First-principles data

DFT (r2SCAN) run on orthorhombic Pd₂RbF₅ [No. 74] finished: elastic modulus c44 = 26.1 GPa, elastic modulus c55 = 4.6 GPa, elastic modulus c66 = 11.7 GPa
DFT (r2SCAN) run on cubic Ta₃ZrC₄ [No. 221] finished: elastic modulus c11 = 683 GPa, elastic modulus c12 = 125 GPa, elastic modulus c44 = 192 GPa
DFT (r2SCAN) run on orthorhombic MnCrTa [No. 74] finished: elastic modulus c11 = 302 GPa, elastic modulus c12 = 95.8 GPa, elastic modulus c13 = 149 GPa, elastic modulus c22 = 357 GPa, elastic modulus c23 = 116 GPa, elastic modulus c33 = 315 GPa
r2SCAN+rVV10 run on triclinic NiAu₂(CN)₈·8H₂O [No. 2] finished: elastic modulus c24 = 2.3 GPa, elastic modulus c25 = -1.1 GPa, elastic modulus c26 = 2.3 GPa, elastic modulus c34 = -1.7 GPa, elastic modulus c35 = 18.6 GPa, elastic modulus c36 = -0.6 GPa
r2SCAN+rVV10 run on CsSmS2 [R-3m] finished: elastic modulus c11 = 84.6 GPa, elastic modulus c12 = 23.8 GPa, elastic modulus c13 = 26.9 GPa, elastic modulus c33 = 87.4 GPa, elastic modulus c44 = 26.8 GPa, elastic modulus c14 = 10.5 GPa
DFT (r2SCAN) run on Y2CoZn16 [R3m] finished: elastic modulus c11 = 174 GPa, elastic modulus c12 = 62.6 GPa, elastic modulus c13 = 52.9 GPa, elastic modulus c33 = 179 GPa, elastic modulus c44 = 52.7 GPa, elastic modulus c14 = -4.2 GPa
r2SCAN+rVV10 run on trigonal SnInSe₃ [No. 162] finished: elastic modulus c11 = 92.0 GPa, elastic modulus c12 = 32.1 GPa, elastic modulus c13 = 10.0 GPa, elastic modulus c33 = 30.3 GPa, elastic modulus c44 = 3.0 GPa, elastic modulus c15 = 2.4 GPa
DFT (r2SCAN) run on hexagonal Zr₅SiBi₃ [No. 193] finished: elastic modulus c11 = 197 GPa, elastic modulus c12 = 77.2 GPa, elastic modulus c13 = 59.4 GPa, elastic modulus c33 = 196 GPa, elastic modulus c44 = 61.2 GPa